Within GFN1-xTB (tight binding), SnSiGe2 (P-4m2) (-3% uniaxial strain along [100], other dimensions held) is found to have a lowest zone-center optical phonon frequency (negative if imaginary) of 37.28 1/cm.
Within PET-OMat-S (machine-learned potential), TiNbS4 (P2_1/c) is found to have a lowest zone-center optical phonon frequency (negative if imaginary) of 41.39 1/cm.
Sr2SbH (P4/mmm) was studied in SevenNet-l3i5 (machine-learned potential), where its lowest zone-center optical phonon frequency (negative if imaginary) equals 45.05 1/cm.
Within DFT (PBEsol), YIn2AlO6 (R3) is found to have a lowest zone-center optical phonon frequency (negative if imaginary) of 137.3 1/cm.